Calculated properties

Task: estimate the r2SCAN result for Y2Co3Ru3B4 (P2/m).
Answer: (ρλ)_max (worst transport axis) 23.8 ×10⁻¹⁶ Ω m² and transport spin polarisation 4 %

Task: estimate the r2SCAN result for tetragonal ZnFe<sub>3</sub>Mn<sub>2</sub> (No. 123).
Answer: (ρλ)_max (worst transport axis) 37.7 ×10⁻¹⁶ Ω m² and transport spin polarisation 27 %

Q: What does r2SCAN give for tetragonal RhNiSrSb<sub>2</sub> (No. 129)?
A: The (ρλ)_max (worst transport axis) is 31.9 ×10⁻¹⁶ Ω m².

Task: estimate the r2SCAN result for Ba2Ir2GaSn3 (Cm).
Answer: (ρλ)_max (worst transport axis) 38.4 ×10⁻¹⁶ Ω m²

Q: What does r2SCAN+rVV10 give for rhombohedral Al<sub>3</sub>Te<sub>4</sub> (No. 166)?
A: The (ρλ)_max (worst transport axis) is 185 ×10⁻¹⁶ Ω m².

Task: estimate the r2SCAN result for ZrNi12In3 (P4/mmm).
Answer: (ρλ)_max (worst transport axis) 29.4 ×10⁻¹⁶ Ω m² and transport spin polarisation 17 %

Q: What does r2SCAN give for hexagonal ZnZr<sub>5</sub>Si<sub>3</sub> (No. 193)?
A: The (ρλ)_max (worst transport axis) is 31.7 ×10⁻¹⁶ Ω m².

Task: estimate the r2SCAN result for hexagonal Cu<sub>2</sub>TiP<sub>2</sub> (No. 194).
Answer: (ρλ)_max (worst transport axis) 59.2 ×10⁻¹⁶ Ω m²

Task: estimate the r2SCAN result for hexagonal Al<sub>7</sub>Ir<sub>5</sub>Ca<sub>6</sub> (No. 193).
Answer: (ρλ)_max (worst transport axis) 25.7 ×10⁻¹⁶ Ω m²

Task: estimate the r2SCAN result for ScAgGe2 (P4/mmm).
Answer: (ρλ)_max (worst transport axis) 11.6 ×10⁻¹⁶ Ω m²

Q: What does r2SCAN give for Y5Sn3 (P63/mcm)?
A: The (ρλ)_max (worst transport axis) is 57.6 ×10⁻¹⁶ Ω m² and the transport spin polarisation is 37 %.

Task: estimate the r2SCAN result for tetragonal CrMo<sub>4</sub>Ta<sub>5</sub> (No. 123).
Answer: (ρλ)_max (worst transport axis) 10.5 ×10⁻¹⁶ Ω m² and transport spin polarisation 3 %

Q: What does r2SCAN give for tetragonal GaPdSrSi<sub>2</sub> (No. 119)?
A: The (ρλ)_max (worst transport axis) is 26.3 ×10⁻¹⁶ Ω m².

Task: estimate the r2SCAN result for tetragonal GaZn<sub>2</sub>Ir<sub>4</sub>Zr (No. 123).
Answer: (ρλ)_max (worst transport axis) 19.6 ×10⁻¹⁶ Ω m²

Q: What does r2SCAN give for CaIrZn4 (Pmma)?
A: The (ρλ)_max (worst transport axis) is 31.8 ×10⁻¹⁶ Ω m².

Q: What does r2SCAN give for rhombohedral Ir<sub>2</sub>RhLa (No. 166)?
A: The (ρλ)_max (worst transport axis) is 15.8 ×10⁻¹⁶ Ω m².